First-principles data

bare Ru(0001) slab, tricarbonyl(trimethylenemethane)ruthenium adsorbed on a full inhibitor layer of butylamine (bound by BuNH2 → C4H10N* + ½ H2; 2.5 per nm²), 1.57 nm² cell
functional: transition-state theory on r2SCAN+rVV10
remark: not checked against measurements; it binds more strongly between the inhibitors; with estimated vibrations
activation energy of non-dissociative desorption at 250 °C (Arrhenius): 0.52 eV
log10(ν_des / s⁻¹) for desorption of the intact molecule at 250 °C: 17.6
common logarithm of k_des in s⁻¹ for the molecularly adsorbed species leaving intact at 150 °C: 11.4
common logarithm of k_des in s⁻¹ for the molecularly adsorbed species leaving intact at 250 °C: 12.6

HfO2 (amorphous, bare surface), reaction RuCp2 → Ru(C5H5)* + C5H5* (RuCp2 = bis(cyclopentadienyl)ruthenium), 1.19 nm² cell, gas at 10 Pa
functional: transition-state theory on optB88-vdW//r2SCAN+rVV10
remark: r2SCAN+rVV10 missed its lab check on sticking probabilities; an approximate top, which may be no true saddle; one patch of a glass that a learned potential made; the product can fall back, so it assumes a further step that takes 1 s
base-10 logarithm of the per-site net rate in s⁻¹ at 150 °C, assuming no competing reactions: -7.1
base-10 logarithm of the per-site net rate in s⁻¹ at 250 °C, assuming no competing reactions: -6.8
base-10 logarithm of the per-site net rate in s⁻¹ at 350 °C, assuming no competing reactions: -7.8
base-10 logarithm of the per-site net rate in s⁻¹ at 450 °C, assuming no competing reactions: -8.5

bare W(110) slab, WCl5 adsorbed on a full inhibitor layer of aniline (bound by aniline → C6H6N* + ½ H2; 2.7 per nm²), less one molecule per cell,, 1.48 nm² cell, gas at 10 Pa
functional: transition-state theory on rev-vdW-DF2//r2SCAN+rVV10
remark: not checked against measurements; with estimated vibrations
common logarithm of the fraction of sites occupied by the intact molecule at equilibrium at 400 °C, disregarding reactions: 0.0

TiN (100), bare, H2 adsorbed on a full inhibitor layer of butanoic acid (bound by nPrCOOH → C4H7O2* + ½ H2; 5.6 per nm²), 1.78 nm² cell
functional: r2SCAN+rVV10
remark: this method missed its lab check on layers' densities and losses
adsorption energy of the intact molecule, negative when bound: -0.04 eV

hydroxylated α-cristobalite SiO2(101) (4.9 single silanols/nm²), reaction O-[C3H9Si]* + MoCl5 → O-MoCl4* + [C3H9Si]Cl at a full inhibitor layer of (dimethylamino)trimethylsilane (bound by SiMe3(NMe2) + H* → SiC3H9* + C2H7N; 2.5 per nm²), 1.63 nm² cell
functional: r2SCAN+rVV10
net Bader charge of the reacting O atom at the TS: -1.44 e
net Bader charge of the reacting Si atom at the TS: 2.81 e
net Bader charge of the reacting Mo atom at the TS: 2.19 e
net Bader charge of the reacting Cl atom at the TS: -0.50 e

bare Cu(111) slab, reaction MoO2(acac)2 → MoO(acac)2* + O* (MoO2(acac)2 = bis(acetylacetonato)dioxomolybdenum), 1.48 nm² cell
functional: r2SCAN+rVV10
net Bader charge of the reacting Mo atom at the TS: 2.11 e
net Bader charge of the reacting O atom at the TS: -1.03 e